{"compound": "amorphous In-Ga-Zn-O (In:Ga:Zn = 2:2:1)", "system": "Ga atom (bonded to 5 O at 1.87 to 2.09 Å), pristine, quenched model 3", "method": "HSE06 on r2SCAN geometries", "remark": "such values missed their lab check; a learned potential made the glass", "⁷¹Ga quadrupole coupling constant (C_Q) [MHz]": -20.8}
{"compound": "amorphous InGaZnO4 (cooled at 3 K/ps)", "system": "Ga atom (bonded to 4 O; 3.40 Å from the defect) at an O vacancy (charge +2; the missing O was bonded to 1 In, 1 Ga and 1 Zn; nearest metals Ga at 2.2 Å, In at 2.3 Å, Zn at 2.3 Å, Zn at 2.7 Å and Zn at 3.2 Å)", "method": "HSE06 on r2SCAN geometries", "remark": "such values missed their lab check; a learned potential made the glass; the sign means little, as η is near 1", "⁷¹Ga quadrupole coupling constant (C_Q) [MHz]": -20.2}
{"compound": "amorphous indium gallium oxide with an atomic In:Ga ratio of 1:5", "system": "Ga atom (bonded to 4 O at 1.81 to 1.89 Å) (the lower in coupling of 2 such), pristine, quenched model 2", "method": "HSE06 on r2SCAN geometries", "remark": "such values missed their lab check; a learned potential made the glass", "⁷¹Ga quadrupole coupling constant (C_Q) [MHz]": -15.4}
{"compound": "amorphous In-Ga-Zn oxide (In:Ga:Zn = 4:2:3)", "system": "Ga atom (bonded to 5 O at 1.86 to 2.13 Å), defect-free, quenched sample 3", "method": "LAK on r2SCAN geometries", "remark": "such values missed their lab check; a learned potential made the glass", "⁷¹Ga quadrupole coupling constant (C_Q) [MHz]": 14.3}
{"compound": "amorphous In-Ga-Zn oxide (In:Ga:Zn = 2:1:3)", "system": "Ga atom (bonded to 5 O at 1.86 to 2.33 Å), defect-free, quenched sample 1", "method": "LAK on r2SCAN geometries", "remark": "such values missed their lab check; a learned potential made the glass", "⁷¹Ga quadrupole coupling constant (C_Q) [MHz]": -16.7}
{"compound": "amorphous gallium zinc oxide with an atomic Ga:Zn ratio of 5:1", "system": "Ga atom (bonded to 5 O; 3.93 Å from the defect) at an O vacancy (charge 0; the missing O was bonded to 3 Ga; nearest metals Ga at 1.4 Å, Ga at 1.5 Å, Ga at 2.1 Å, Ga at 3.2 Å and Ga at 3.3 Å)", "method": "r2SCAN", "remark": "such values missed their lab check; a learned potential made the glass", "⁷¹Ga quadrupole coupling constant (C_Q) [MHz]": 13.2, "ηQ": 0.57}
{"compound": "amorphous In-Ga-Zn-O (In:Ga:Zn = 1:3:2)", "system": "Ga atom (bonded to 4 O; 3.96 Å from the defect) at an O vacancy holding one H (charge -1; as H on metal; the missing O was bonded to 1 In, 1 Ga and 2 Zn; nearest metals Ga at 1.5 Å, Zn at 1.9 Å, Zn at 2.6 Å, In at 2.7 Å and Ga at 3.6 Å)", "method": "r2SCAN", "remark": "such values missed their lab check; a learned potential made the glass; it may ionize in a larger cell; metals trap two of the electrons, and in HSE06 such forms are almost never as stable as charge +1; the sign means little, as η is near 1", "⁷¹Ga quadrupole coupling constant (C_Q) [MHz]": 10.8, "ηQ": 0.92}
{"compound": "amorphous gallium zinc oxide with an atomic Ga:Zn ratio of 1:5", "system": "Ga atom (neighbours O at 1.81, 1.84 and 1.91 Å; H at 1.59 Å; nearest metal Zn at 2.87 Å; 1.59 Å from the defect) at an O vacancy holding two H (charge 0; as two H on metals; the missing O was bonded to 2 Ga and 1 Zn; nearest metals Ga at 1.7 Å, Zn at 1.9 Å, Ga at 2.9 Å, Zn at 3.4 Å and Zn at 3.6 Å)", "method": "r2SCAN", "remark": "such values missed their lab check; a learned potential made the glass; includes a lasting rearrangement of the glass", "⁷¹Ga quadrupole coupling constant (C_Q) [MHz]": 19.6, "ηQ": 0.23}
{"compound": "am-Ga2O3", "system": "Ga atom (bonded to 5 O; 3.09 Å from the defect) at interstitial H (charge -1; as H on metal; nearest metals Ga at 1.6 Å, Ga at 2.3 Å, Ga at 2.6 Å, Ga at 2.7 Å and Ga at 3.1 Å)", "method": "LAK on r2SCAN geometries", "remark": "such values missed their lab check; a learned potential made the glass; usually not the lowest form at this charge; includes a lasting rearrangement of the glass", "⁷¹Ga quadrupole coupling constant (C_Q) [MHz]": 14.1}
{"compound": "amorphous In-Ga-Zn-O (In:Ga:Zn = 2:1:2)", "system": "Ga atom (bonded to 4 O; 3.61 Å from the defect) at interstitial H (charge -1; as H on metal; nearest metals Zn at 1.7 Å, In at 1.8 Å, In at 2.4 Å, In at 3.1 Å and Zn at 3.6 Å)", "method": "r2SCAN", "remark": "such values missed their lab check; a learned potential made the glass; usually not the lowest form at this charge", "⁷¹Ga quadrupole coupling constant (C_Q) [MHz]": 21.3, "ηQ": 0.43}
{"compound": "amorphous In-Ga-Zn-O (In:Ga:Zn = 10:1:1)", "system": "Ga atom (bonded to 5 O; 2.77 Å from the defect) at interstitial H (charge -1; as H on metal; nearest metals In at 1.9 Å, In at 2.0 Å, Ga at 2.8 Å, Ga at 3.0 Å and In at 3.1 Å)", "method": "HSE06 on r2SCAN geometries", "remark": "such values missed their lab check; a learned potential made the glass; usually not the lowest form at this charge", "⁷¹Ga quadrupole coupling constant (C_Q) [MHz]": 19.8}
{"compound": "amorphous indium gallium oxide with an atomic In:Ga ratio of 1:1", "system": "Ga atom (bonded to 4 O; to 5 O without the defect; 3.62 Å from the defect) at an O vacancy holding two H (charge +2; as one H on metal and a hydroxyl; the missing O was bonded to 1 In and 2 Ga; nearest metals Ga at 1.8 Å, Ga at 1.9 Å, In at 2.4 Å, Ga at 3.4 Å and In at 3.8 Å)", "method": "LAK on r2SCAN geometries", "remark": "such values missed their lab check; a learned potential made the glass", "⁷¹Ga quadrupole coupling constant (C_Q) [MHz]": 13.8}
{"compound": "amorphous In-Ga-Zn-O (In:Ga:Zn = 1:3:6)", "system": "Ga atom (bonded to 5 O at 1.89 to 2.05 Å), pristine, quenched model 1", "method": "r2SCAN", "remark": "such values missed their lab check; a learned potential made the glass", "⁷¹Ga quadrupole coupling constant (C_Q) [MHz]": 8.8, "ηQ": 0.44}
{"compound": "amorphous In-Ga-Zn-O (In:Ga:Zn = 1:4:1)", "system": "Ga atom (bonded to 4 O; 3.60 Å from the defect) at an O vacancy holding one H (charge +1; as H on metal; the missing O was bonded to 3 Ga; nearest metals Ga at 1.8 Å, Ga at 2.0 Å, Ga at 2.1 Å, Ga at 2.8 Å and Ga at 3.4 Å)", "method": "r2SCAN", "remark": "such values missed their lab check; a learned potential made the glass", "⁷¹Ga quadrupole coupling constant (C_Q) [MHz]": -17.0, "ηQ": 0.39}
{"compound": "amorphous In-Ga-Zn-O (In:Ga:Zn = 1:1:2)", "system": "Ga atom (bonded to 4 O; 3.82 Å from the defect) at interstitial H (charge +1; as a hydroxyl; nearest metals Zn at 2.3 Å, In at 2.5 Å, Zn at 2.6 Å, In at 2.7 Å and Zn at 3.2 Å)", "method": "HSE06 on r2SCAN geometries", "remark": "such values missed their lab check; a learned potential made the glass", "⁷¹Ga quadrupole coupling constant (C_Q) [MHz]": -18.9}
{"compound": "amorphous In-Ga-Zn-O (In:Ga:Zn = 2:1:1)", "system": "Ga atom (bonded to 5 O; 3.30 Å from the defect) at interstitial H (charge +1; as a hydroxyl; nearest metals In at 2.5 Å, Ga at 2.7 Å, In at 2.7 Å, In at 2.8 Å and In at 3.1 Å)", "method": "HSE06 on r2SCAN geometries", "remark": "such values missed their lab check; a learned potential made the glass", "⁷¹Ga quadrupole coupling constant (C_Q) [MHz]": 14.3}